Calculated properties

We ran hybrid DFT (HSE06) on osmium replacing zirconium (Os_Zr) in monoclinic ZrO2 (charge-state-specific ground-state geometry) (remark: not checked against measurements) and found that its relaxation volume (charge +1, Fermi level at the valence band top) is -1.6 Å³ and its relaxation volume (charge +1, Fermi level at the conduction band bottom) is -2.2 Å³.
We ran ωB97M-V//ωB97X-D3(BJ) on the gas-phase reaction HF + cyclo[CH2SiH2CH2SiH2] → CH3SiH2CH2SiH2F (second reactant: a molecular model of a carbosilane ring of two Si; surface modeled: a low-k organosilicate) and found that its Eckart tunneling factor at the highest transition state (100 °C) is 1.9, its Eckart tunneling factor at the highest transition state (200 °C) is 1.5, its Eckart tunneling factor at the highest transition state (300 °C) is 1.3 and its Eckart tunneling factor at the highest transition state (400 °C) is 1.2.
When the reaction Al(acac)(CH3)* → Al(CH3)* + acac* on Ru(0001) (acac: acetylacetonate) is calculated with RPBE//rev-vdW-DF2, the activation barrier from the adsorbed reactant is 1.17 eV.
When the near-interface indium dangling bond (backed by two arsenic atoms and one oxygen atom) in a stack of Al2O3 on indium-terminated InAs(001) (0.7 Å into the InAs from interface 2, the lower cation-terminated (001) face of InAs against Al2O3, total charge 0, reaction: In• + H2 → In-H + H) is calculated with hybrid DFT (HSE06) (remark: one path at one site in one model; the released atom ends up bonded, not free; not checked against measurements), the reverse barrier is 0.10 eV.
When the reaction AlH* + F* + SiH4(g) → AlH2* + SiH3F(g) at a top Al atom (originally bonded to 3 O and 3 F) on fluorinated alpha-Al2O3(0001), 15.3 F/nm² (1.37 nm² supercell) is calculated with RPBE//r²SCAN+rVV10 (remark: not checked against measurements), the reaction energy of the ligand's uptake is 0.73 eV.
When nitrogen in an interstitial position (N_i) in β-Ga2O3 (spin magnetic moments of 1 and 0 μB in charge states 0 and -1, respectively, metastable in charge state -1) is calculated with HISS + one-dimensional multiphonon theory with HSE06 coupling (remark: such values missed their lab check badly, and real capture can be far faster), the direct multiphonon capture cross-section at 300 K (electron capture at charge 0) is 1.5e-16 cm².
When hafnium-doped wurtzite Al0.75Sc0.25N (6.25% of the cation sites) with 2.08% compensating cation vacancies ((0001) epitaxial film, +1% biaxial strain, alloy modeled by one Al32Sc12Hf3N48 SQS) is calculated with r²SCAN+rVV10 (remark: not checked against measurements), the static permittivity perpendicular to c (at fixed strain) is 9.59 and the static permittivity along c (at fixed strain) is 15.57.
When an O atom (bonded to 1 In, 1 Ga and 1 Zn; 3.57 Å from the defect) at an O vacancy (charge 0; the missing O was bonded to 1 In and 2 Zn; nearest metals In at 1.7 Å, Zn at 1.7 Å, Zn at 2.9 Å, Ga at 3.1 Å and Ga at 3.3 Å) in a-InGaZnO4 at a low density of 5.24 g/cm³ is calculated with DFT (r2SCAN) (remark: not checked against measurements; a learned potential made the glass; with the core hole its sign may differ), the initial-state O 1s binding-energy shift (relative to its element's mean in the defect-free film) is -0.03 eV and the initial-state O 1s binding-energy shift (relative to the same atom without the defect) is 0.10 eV.